Calculated properties

Crystal; Space group; Case; Theory; Remark; Result
zinc-blende indium phosphide; -; defect pair of a hydrogen interstitial and carbon at the phosphorus position, global-minimum configuration found for each charge state; DD-r2SCAN; -; "lowest eigenvalue of the elastic dipole tensor in charge state 0 (positive for lattice expansion) -4.9 eV; intermediate eigenvalue of the elastic dipole tensor in charge state 0 (positive for lattice expansion) -4.9 eV; P1 in the 0 charge state (elastic dipole principal values ordered P1 ≥ P2 ≥ P3, positive for dilatation of the crystal) -0.1 eV"
4H-silicon carbide; -; defect pair of a silicon-site vacancy and a carbon-site vacancy, global-minimum configuration found for each charge state; DD-r2SCAN; "the spin is unsure; not checked against measurements"; "lowest principal value of the defect elastic dipole, q = +1, Fermi energy at the valence-band maximum (expansion positive) -2.8 eV; intermediate principal value of the elastic dipole tensor (positive = expansive) for charge state +1, Fermi level at the VBM 0.2 eV; maximum principal elastic dipole, charge +1, EF − E_VBM = 0 (positive for expansion) 5.1 eV"
wurtzite GaN; P63mc; Ca on Ga's site next to a vacancy of N, in its lowest form at each charge; DFT-HSE06; not checked against measurements; "lowest eigenvalue of the elastic dipole tensor in charge state 0 (positive for lattice expansion) 5.4 eV; intermediate eigenvalue of the elastic dipole tensor in charge state 0 (positive for lattice expansion) 7.5 eV; P1 in the 0 charge state (elastic dipole principal values ordered P1 ≥ P2 ≥ P3, positive for dilatation of the crystal) 12.7 eV"
beta-gallium oxide; -; defect pair of germanium at the gallium position and carbon at the oxygen position, global-minimum configuration found for each charge state; DFT-HSE06; not checked against measurements; "lowest principal value of the defect elastic dipole, q = +1, Fermi energy at the valence-band maximum (expansion positive) -7.9 eV; intermediate principal value of the elastic dipole tensor (positive = expansive) for charge state +1, Fermi level at the VBM 8.5 eV; maximum principal elastic dipole, charge +1, EF − E_VBM = 0 (positive for expansion) 9.6 eV"
HZO (HfZrO4); Pc, #7; defect pair of titanium at the hafnium position and gallium at the hafnium position, ordered alloy, lowest-energy configuration for each charge state; DD-r2SCAN; "the pair may not be bound; the supercell may bias an open shell's anisotropy; not checked against measurements"; "lowest principal value of the defect elastic dipole, q = -3, Fermi energy at the valence-band maximum (expansion positive) 1.9 eV; intermediate principal value of the elastic dipole tensor (positive = expansive) for charge state -3, Fermi level at the VBM 7.2 eV; maximum principal elastic dipole, charge -3, EF − E_VBM = 0 (positive for expansion) 13.3 eV"
alpha-quartz SiO2; P3221; C on Si's site next to Mg on Si's site, in its lowest form at each charge; DFT-HSE06; not checked against measurements; "lowest principal value of the defect elastic dipole, q = -2, Fermi energy at the valence-band maximum (expansion positive) -6.0 eV; intermediate principal value of the elastic dipole tensor (positive = expansive) for charge state -2, Fermi level at the VBM -3.4 eV; maximum principal elastic dipole, charge -2, EF − E_VBM = 0 (positive for expansion) 4.1 eV"
rock-salt magnesium oxide; -; defect pair of titanium at the magnesium position and gallium at the magnesium position, global-minimum configuration found for each charge state; DFT-r2SCAN; "the supercell may bias an open shell's anisotropy; not checked against measurements"; "lowest principal value of the defect elastic dipole, q = +1, Fermi energy at the valence-band maximum (expansion positive) 2.2 eV; intermediate principal value of the elastic dipole tensor (positive = expansive) for charge state +1, Fermi level at the VBM 2.9 eV; maximum principal elastic dipole, charge +1, EF − E_VBM = 0 (positive for expansion) 5.7 eV"
zinc-blende aluminum arsenide; F-43m, #216; defect pair of beryllium at the aluminum position and beryllium at the aluminum position, global-minimum configuration found for each charge state; DD-r2SCAN; not checked against measurements; "lowest eigenvalue of the elastic dipole tensor in charge state 0 (positive for lattice expansion) -14.0 eV; intermediate eigenvalue of the elastic dipole tensor in charge state 0 (positive for lattice expansion) -4.3 eV; P1 in the 0 charge state (elastic dipole principal values ordered P1 ≥ P2 ≥ P3, positive for dilatation of the crystal) 0.2 eV"